DFT results

HgMg3SeTe3 (R3m) by DFT (PBEsol) -> volume 31.7 Å³/atom
Rh2ZnIn (P4/mmm) by HSE03 -> volume 14.9 Å³/atom